{"compound": "interstitial nitrogen impurity just beneath the (100) face of molybdenum", "system": "least strongly bound atom of the N adlayer (5.0 nm⁻², 4 per cell), lowest-energy site at a depth of up to 2.15 Å, other adatoms remaining on the surface", "method": "rev-vdW-DF2", "N vibrational frequency (lowest of three modes, frozen lattice) [cm⁻¹]": 377, "median of the three nitrogen vibration frequencies in the rigid-lattice approximation [cm⁻¹]": 407, "ν_max(N) (highest of 3 modes, fixed host) [cm⁻¹]": 776}